{"formula": "F-terminated m-HfO2(-111) (18.3 F nm⁻²)", "case": "surface Hf atom (bonded to 5 F and 2 O, and to C of the adsorbate; 0.8 Å below the adsorbate-free surface's top heavy atom) beside intact adsorbed MgCp2, coverage 0.76 per nm²", "xc": "r2SCAN on r2SCAN+rVV10 geometries", "remark": "the surface is metastable, as it has a lower form; partly dissociated, with a bond stretched by over 18%; a bond of the surface opens; less sure, as electrons probably drifted into a level that the hole pulls down", "net Bader charge of the core-ionized hafnium atom, core-hole charge included [e]": 2.70}